- N3 Th1 V1(12-32) surface (space group R3c): r2SCAN surface energy 1.47 J/m2